Simulation summary

r2SCAN+rVV10 run on otherwise clean AlN(10-10) surface, reaction Zn(C2H5)2(g) + NH2* → NH(ZnC2H5)* + C2H6(g) (exchange with a surface group; the two bonds swap partners) at a surface Al atom, adsorbate on an adjacent N: H, cell area: 1.23 nm² (remark: not checked against measurements; a barrierless path may exist; a higher saddle may lie on the way; a lower path may exist; the saddle covers only a later part of the step; the saddle covers only part of the step) finished: activation barrier for the reverse reaction, starting from the adsorbed products = 0.36 eV
r2SCAN+rVV10 run on Mg monomer on W(110) finished: nearest-neighbor W distance at the lowest-energy site = 2.77 angstrom, Δz from the clean surface's topmost atom, at the most stable binding site = 2.23 angstrom, Bader charge in the ground-state adsorption site = 1.17 e, abs(m_s) of the adatom from Hirshfeld partitioning, lowest-energy adsorption site = 0.00 Bohr magnetons
r2SCAN+rVV10 run on V(110)/wz-Al₀.₇₅Sc₀.₂₅N(0001)/V(110) heterostructure under short-circuit conditions, thickness 8 cation planes, ordered alloy, minority cation in zigzag chains, electrode bcc V strained to match the film, single polar domain (remark: this method missed its lab check; the electrode is strained by up to 5.3%; an interface reacted; includes any change in the interface's bonding) finished: Δφ_Bn on switching P from pointing toward the electrode to pointing away from it = -0.60 eV, effective screening length λ_eff = -0.022 angstrom
r2SCAN ΔSCF on r2SCAN+rVV10 geometries run on hydroxylated (-111) face of monoclinic-phase ZrO₂ bearing 4.5 bridging OH groups per square nanometer, Ga atom (bonded to 3 C, and to O of the surface) of intact adsorbed GaMe3, surface concentration Γ = 0.75 nm⁻² (remark: its lab check passed, but had no case like this; its calibration, in a metal, may not carry over; a bond of the surface opens) finished: binding energy E_b of the gallium 2p3/2 level with respect to the vacuum level of the surface without adsorbates (calibrated to one measured line) = 1120.69 eV
r²SCAN run on amorphous In-Ga-Zn oxide (In:Ga:Zn = 1:2:1), In atom (bonded to 4 O at 2.02 to 2.06 Å), defect-free, quenched sample 6 (remark: such values missed their lab check, which had only other elements; a learned potential made the glass) finished: ¹¹⁵In nuclear quadrupole coupling constant (C_Q) = -180 MHz, EFG tensor asymmetry = 0.45
HSE06 on r2SCAN geometries run on amorphous Ga-Zn mixed oxide with a molar Ga-to-Zn ratio of 1:2, Zn atom (neighbours O at 1.91, 1.95, 1.96 and 2.13 Å; nearest metal Zn at 2.82 Å; 4.65 Å from the defect) at an O vacancy (charge +1; the missing O was bonded to 1 Ga and 2 Zn; nearest metals Ga at 1.6 Å, Zn at 1.9 Å, Zn at 2.1 Å, Ga at 2.9 Å and Zn at 3.4 Å) (remark: a learned potential made the glass; this form is never the stable one in HSE06) finished: local s spin magnetization inside the PAW sphere = 0.002 electrons, on-site p spin magnetisation within the PAW radius = 0.002 electrons, d-orbital spin population in the atom's PAW sphere = 0.001 electrons
rev-vdW-DF2 run on clean palladium (111) surface, ordered monolayer of the amine C4H11N (R-NH2 → RNH2*, R = butyl), packing density 4.36 molecules/nm², 2 per supercell (remark: not checked against measurements; r2SCAN+rVV10's magnetism here may be an artefact) finished: average reaction energy per adsorbate (uncoated surface and gas as reference, negative = favourable) = -1.16 eV, areal reaction energy ΔE/A (uncoated surface and gas as reference, ΔE < 0 favorable) = -5.0 eV/nm², bare-substrate work function = 5.56 eV
r2SCAN+rVV10//rev-vdW-DF2 run on the reaction Co(acac)2* → Co(CH3C(O)CHC(CH2)O)(acac)* + H* on Si-terminated CoSi2(111) precovered with 16.1 Si per nm², 1.49 nm² cell, acac: acetylacetonate (remark: the same calculation in rev-vdW-DF2 missed its lab check on clean surfaces' barriers; may be bound too weakly, as this method favours another spin) finished: transition-state energy relative to the adsorbed reactant = 1.02 eV, E_TS relative to the gas-phase reactant = -0.89 eV, coverage-induced shift of the transition-state energy from its clean-surface value, both relative to the gas phase = 0.60 eV
r2SCAN + Kubo-Greenwood on PBEsol geometries run on Co₂₀Si₈₀ as a non-crystalline solid, liquid-quenched, aligned initial moments, atoms fixed, σ = σ↑ + σ↓ (remark: the same calculation in PBEsol missed its lab check on glasses; spin mixing could raise it; such Si-rich glasses come out far too low; not fully relaxed; this functional tends to overestimate metals' moments; a learned potential made the glass) finished: zero-temperature resistivity = 227 μΩ·cm
r2SCAN on r2SCAN+rVV10 geometries run on bare Cu(111) surface, Si atom (bonded to N and 3 C) of intact adsorbed trimethyl(pyrrolidino)silane, surface concentration Γ = 0.67 nm⁻² finished: ground-state q_Bader(Si) = 2.85 e, Bader atomic charge q(Si) in the core-hole final state, hole charge counted = 2.09 e, ΔN_Bader of the adsorbate (core-hole state minus ground state, overestimates charge transfer) = 0.31
transition-state theory on r2SCAN+rVV10 run on pristine (110) facet of InP, reaction Zn(C2H5)2(g) → ZnC2H5* + C2H5* (dissociative adsorption; ZnC2H5 goes to the P atom and C2H5 to the In atom) at two bonded surface atoms (bare In and bare P), slab area 1.47 nm² per cell (remark: this method missed its lab check on barriers; a lower path may exist) finished: base-10 logarithm of the forward reaction rate constant (s⁻¹) from the adsorbed complex at 400 °C = 10.6, base-10 logarithm of the forward reaction rate constant (s⁻¹) from the adsorbed complex at 550 °C = 11.0, base-10 logarithm of the forward reaction rate constant (s⁻¹) from the adsorbed complex at 700 °C = 11.3
CCSD(T)//ωB97X-D3(BJ) run on gas-phase ion-pair formation e⁻ + BCl2(NEt2) → BCl(NEt2)⁺ + Cl⁻ + e⁻ (remark: not checked against measurements) finished: 0 K thermochemical threshold energy = 7.79 eV
CCSD(T)//ωB97X-D3(BJ) run on gas-phase dissociative ionization e⁻ + PdCp(allyl) → PdCp⁺ + allyl + 2 e⁻ (remark: not checked against measurements) finished: 0 K thermochemical threshold energy = 10.24 eV
r2SCAN on HSE06 geometries run on monoclinic Ga₂O₃, niobium incorporated on the gallium sublattice, charge +1, spin 1/2, on the Ga site with 6 O at a mean 2.00 Å, about Cs symmetry, nucleus: Nb with 6 O at 1.97 to 2.14 Å, part of the defect and with the most spin (remark: transition-metal guests' couplings missed their lab check; much of the isotropic part may be the PAW potential's error; the PAW potential put a test molecule's isotropic part far off; the orbital term is left out, and may be large; in a test radical the isotropic part was over 25% off the all-electron value) finished: A_iso(⁹³Nb) = -142 MHz
r²SCAN run on amorphous In-Zn mixed oxide with a molar In-to-Zn ratio of 1:3, O atom (bonded to 1 In and 3 Zn; 3.19 Å from the defect) at an O vacancy holding one H (charge +1; as H on metal; the missing O was bonded to 4 Zn; nearest metals Zn at 1.9 Å, Zn at 2.0 Å, Zn at 2.0 Å, Zn at 3.0 Å and Zn at 3.5 Å) (remark: such values missed their lab check; a learned potential made the glass) finished: nuclear quadrupole coupling constant C_Q of ¹⁷O = 2.25 MHz, EFG tensor asymmetry = 0.60
r²SCAN run on substitutional Ti on the Ir site at the Σ3 (112)[1-10] symmetric tilt grain boundary of CsCl-type IrAl, Ir substitutional site, 1.4 Å off the boundary plane, 1 solute/0.88 nm² (remark: not checked against measurements) finished: segregation energy E_seg (zero: solute substituting in bulk IrAl, negative: bound) = -0.50 eV
ωB97M-V/SMD//B3LYP-D4 run on aqueous-phase oxidation of SiH(SiH₃)₂-SiH₃ (a model cluster for silicon) by HO₂⁻ at the Si-Si bond, stepwise oxidation mechanism, 6 additional explicit waters, etchant concentration 1 mol/L (remark: this method missed its lab check) finished: G_rel of the reactant complex (RC) at 25 °C, with the infinitely separated reactants set to zero = 30.0 kJ mol⁻¹, Gibbs free energy of the first transition state (Si-O bond formation) relative to the separated reactants at 25 °C = 36.3 kJ mol⁻¹, G(intermediate) − G(separated reactants) with the bond still intact at 25 °C = 23.4 kJ mol⁻¹, ΔG(TS2) vs. separated reactants, 2 Si–O bonds forming, Si–Si breaking, O–O breaking, T = 25 °C = 60.9 kJ mol⁻¹, free energy of the product complex with respect to the isolated reactants at 25 °C = -478.7 kJ mol⁻¹
HSE06 on r2SCAN+rVV10 geometries run on monoclinic P21/c Hf₀.₅Zr₀.₅O₂ with 3.12% cation-site Ba doping and 1.56% of O sites vacant for charge compensation, epitaxially strained to the (111) plane of the polar phase at 0% biaxial strain, in its own lowest-energy orientation, single Zr₁₆Hf₁₅BaO₆₃ SQS (remark: not checked against measurements; the monoclinic phase is strongly distorted) finished: HOMO energy relative to the polar Pca2_1 film, anion-aligned = 0.07 eV, CBO with respect to the polar Pca21 film, aligned at the anions = -0.15 eV
PBEsol ΔSCF on r2SCAN+rVV10 geometries run on bare Co(0001) surface, O atom (bonded to C, and to 2 Co of the surface) of intact adsorbed EtCOOH, surface concentration Γ = 1.19 nm⁻² (remark: its lab check passed, but had no case like this) finished: BE(O 1s) relative to the Fermi edge with single-line experimental calibration = 532.74 eV
transition-state theory on RPBE//r2SCAN+rVV10 run on clean RuO₂(110) slab, etch step *OH + *OH → *O + H2O(g) (H2O forming from OH and a neighbouring OH; once the site has reacted with 2 HCl), 1.18 nm^2 surface supercell (remark: not checked against measurements; its electronic state is in doubt; r2SCAN+rVV10's magnetism here may be an artefact; the initial surface may have a lower form; the products lie above the transition state) finished: log10 of the rate constant of the barrier-crossing step at 25 °C, with k in s⁻¹ = -15.8, log10 of the rate constant of the barrier-crossing step at 250 °C, with k in s⁻¹ = -3.1, log10 of the rate constant of the barrier-crossing step at 600 °C, with k in s⁻¹ = 3.7
ωB97M-V/SMD//B3LYP-D4 with no outer waters run on WO₂(C₄H₄O₅)(OH)⁻ (aq), distorted octahedral, singlet, ligand bound by 1 alcohol O and 2 carboxyl O, protonated at carboxyl O; ligand, in any protonation state: L-malate finished: Wiberg bond index (WBI) of the W–O(alcohol) bond to the ligand = 0.72, smallest Wiberg index between tungsten and a coordinated carboxyl oxygen = 0.13, largest Wiberg bond index between W and a carboxyl O of the ligand = 0.34, minimum W=O Wiberg bond order = 1.59, largest Wiberg bond order between W and an oxo ligand = 1.62, WBI of the W–O(hydroxide) bond = 0.78
HSE06 on r2SCAN geometries run on amorphous In-Ga mixed oxide with a molar In-to-Ga ratio of 1:1, Ga atom (bonded to 5 O at 1.84 to 2.24 Å), quenched structure 5, no defects (remark: such values missed their lab check; a learned potential made the glass) finished: C_Q(⁷¹Ga) = -17.3 MHz
r2SCAN+rVV10//rev-vdW-DF2 run on AlH2Cp adsorbed on Al/Cu-terminated θ-CuAl2(101) (remark: the same calculation in rev-vdW-DF2 missed its lab check on binding energies) finished: Gibbs free energy change on adsorption (harmonic) at 200 °C and 10 Pa = -0.49 eV, Gibbs free energy change on adsorption (harmonic) at 300 °C and 10 Pa = -0.22 eV, Gibbs free energy change on adsorption (harmonic) at 400 °C and 10 Pa = 0.04 eV
HSE06 at r2SCAN's lattice run on wurtzite GaN [P6₃mc, No. 186], fluorine incorporated on the nitrogen sublattice, charge 0, C1 symmetry, local vibrational mode: the only one, in a phonon gap (remark: its lab check passed, but had no case like this) finished: harmonic vibrational frequency = 418 cm^-1